Calculated properties

| Formula | Symmetry | System | Method | Remark | Surface energy per unit area [J m-2] |
|---|---|---|---|---|---|
| orthorhombic Ir$_2$Pt$_6$BeSi$_3$(310) | #65 | - | DFT (r2SCAN) | - | 2.14 |
| cubic Sr$_3$Sc$_2$Si$_3$O$_{12}$(110) | #230 | - | DFT (r2SCAN) | - | 1.61 |
| Y2Sc2Te2Se3S2 | P-1 | (01-1) surface | DFT (r2SCAN) | - | 0.30 |
| rock-salt ThN(100) | - | - | DFT (r2SCAN) | - | 1.25 |
| monoclinic ZnInSbTe(22-3) | #9 | - | r2SCAN+rVV10 | - | 0.50 |
| Li2CaO | P4/nmm | (110) surface | DFT (r2SCAN) | - | 0.57 |
| Sr2AlSbO6 | Fm-3m | (100) surface | DFT (r2SCAN) | - | 1.41 |
| orthorhombic CaAu$_2$(011) | #74 | - | DFT (PBEsol) | - | 0.78 |
| CdZnSbAs | P212121 | (010) surface | DFT (r2SCAN) | - | 0.48 |
| hexagonal SrNiH$_3$(10-13) | #194 | ISPIN = 1 | DFT (r2SCAN) | - | 0.80 |
| HgNiO3 | R-3 | (10-14) surface, no spin | r2SCAN+U | may be polar | 1.05 |
| NaSr2SbO | P4/mmm | (211) surface | r2SCAN+rVV10 | - | 0.90 |
| γ-SeO2 | Pmc21 | (102) surface | r2SCAN+rVV10 | perhaps lowered by a distortion | 0.73 |
| CuBS2 | Cc | (001) surface | DFT (r2SCAN) | may be polar | 0.42 |
| orthorhombic Rb$_2$CdGeTe$_4$(021) | #70 | - | r2SCAN+rVV10 | - | 0.25 |
| Ge2As2S7 | Pna21 | (102) surface | DFT (r2SCAN) | perhaps lowered by a distortion | 0.18 |
| cubic ZnS(111) | #205 | - | DFT (r2SCAN) | - | 0.38 |
| cubic Si$_{16}$C$_{15}$N(211) | #217 | - | DFT (r2SCAN) | - | 3.51 |
| GaSiSb | P41212 | (112) surface | DFT (r2SCAN) | - | 0.76 |
| orthorhombic Sn$_2$SbAs$_3$(011) | #44 | - | r2SCAN+rVV10 | - | 0.57 |
| orthorhombic Nb$_3$C(110) | #59 | - | DFT (r2SCAN) | - | 2.76 |
| rhombohedral NaBiSe$_2$(21-34) | #166 | - | DFT (r2SCAN) | - | 0.36 |
| monoclinic Bi$_2$Mo$_3$Te$_3$(001) | #11 | - | r2SCAN+rVV10 | - | 0.22 |
| PbSe4 | P21 | (001) surface | r2SCAN+rVV10 | - | 0.18 |